{"compound": "Sr6ScAl(BO3)6", "space_group": "R-3", "system": "(11-20) surface", "method": "G₀W₀@r²SCAN, with the vacuum from r²SCAN", "remark": "about 2.2 eV more on a face of like energy", "E_vac − E_CBM (G_0W_0) [eV]": -2.12, "G₀W₀ ionization energy (IE) of the lowest-energy facet [eV]": 6.07}
{"compound": "mazorite (barium phosphate)", "system": "(0001) surface plane", "method": "G₀W₀@r²SCAN, with the vacuum from r²SCAN", "E_vac − E_CBM (G_0W_0) [eV]": -2.10, "G₀W₀ ionization energy (IE) of the lowest-energy facet [eV]": 6.18}
{"compound": "CaH(BH4)", "space_group": "Pmn2_1, #31", "system": "(0 1 0) surface plane", "method": "G₀W₀@r²SCAN, with the vacuum from r²SCAN", "remark": "a learned potential puts a cut that couldn't be used 0.91 J/m² lower", "E_vac − E_CBM (G_0W_0) [eV]": 1.89, "G₀W₀ ionization energy (IE) of the lowest-energy facet [eV]": 8.13}
{"compound": "BeAlH5", "space_group": "P21", "system": "(101) surface", "method": "G₀W₀@r²SCAN, with the vacuum from r²SCAN", "E_vac − E_CBM (G_0W_0) [eV]": 2.50, "G₀W₀ ionization energy (IE) of the lowest-energy facet [eV]": 8.92}
{"compound": "BaLaH5", "space_group": "I41md", "system": "(110) surface", "method": "G₀W₀@r²SCAN, with the vacuum from r²SCAN", "remark": "a learned potential puts a cut that couldn't be used 0.11 J/m² lower; the crystal distorts in a learned potential", "E_vac − E_CBM (G_0W_0) [eV]": 1.91, "G₀W₀ ionization energy (IE) of the lowest-energy facet [eV]": 4.94}
{"compound": "(0001) ilmenite zinc metastannate surface", "method": "band alignment in G0W0 (on r²SCAN's bands)", "E_vac − E_CBM (G_0W_0) [eV]": 4.60}